When CsCdP in P4/nmm is calculated with TM, the orientationally averaged effective hole mass (harmonic average) is 0.501 m_0. We ran mBJ on CdHg<sub>3</sub>Se<sub>2</sub>Te<sub>2</sub> in #35 and found that its orientationally averaged effective hole mass (harmonic average) is 0.107 m_0. We ran r2SCAN+D4 on AlB<sub>3</sub>GaN<sub>5</sub> in #160 and found that its orientationally averaged effective hole mass (harmonic average) is 0.949 m_0. When Cd2HgSe2S in Cm is calculated with vdW-DF-C09, the orientationally averaged effective hole mass (harmonic average) is 0.121 m_0. We ran r²SCAN on P<sub>4</sub>SSc<sub>4</sub>Zn in #160 and found that its orientationally averaged effective hole mass (harmonic average) is 2.428 m_0. We ran WC on CsNaS in #187 and found that its orientationally averaged effective hole mass (harmonic average) is 0.771 m_0. We ran r2SCAN+D3(BJ) on Sc2SSe2 in C2/m and found that its orientationally averaged effective hole mass (harmonic average) is 0.409 m_0. When InO<sub>4</sub>ScZn in #74 is calculated with r2SCAN+D3(BJ) (remark: doubtful), the orientationally averaged effective hole mass (harmonic average) is 3.517 m_0. We ran r²SCAN on LiNa<sub>3</sub>O<sub>4</sub>Sr<sub>2</sub> in #8 (remark: doubtful) and found that its orientationally averaged effective hole mass (harmonic average) is 1.779 m_0. We ran rMS-RPBEl on KNaSe in #129 and found that its orientationally averaged effective hole mass (harmonic average) is 1.814 m_0. We ran r²SCAN on AgCu<sub>2</sub>RbSeTe in #8 and found that its orientationally averaged effective hole mass (harmonic average) is 0.539 m_0, its maximum phonon frequency at Γ (simulation cell) is 306.7 cm-1 and its energy relative to the composition-weighted average of RbCu<sub>3</sub>TeSe and RbAg<sub>3</sub>TeSe in their P3m1 forms is -5.912 meV per atom. We ran GGA-PBEsol on Al<sub>5</sub>CuO<sub>8</sub> in #216 (remark: doubtful) and found that its orientationally averaged effective hole mass (harmonic average) is 6.534 m_0. When Br<sub>2</sub>Cl<sub>2</sub>Cs<sub>2</sub>InK in #10 is calculated with DFT-LDA, the orientationally averaged effective hole mass (harmonic average) is 0.988 m_0. We ran TASK on CuLi<sub>2</sub>P in #216 and found that its orientationally averaged effective hole mass (harmonic average) is 0.278 m_0. We ran GAM on PtS<sub>8</sub>Sn<sub>3</sub> in #166 and found that its orientationally averaged effective hole mass (harmonic average) is 1.567 m_0. We ran r2SCAN+D3(BJ) on Pt<sub>3</sub>S<sub>8</sub>Zr in #164 (remark: doubtful) and found that its orientationally averaged effective hole mass (harmonic average) is 2.011 m_0.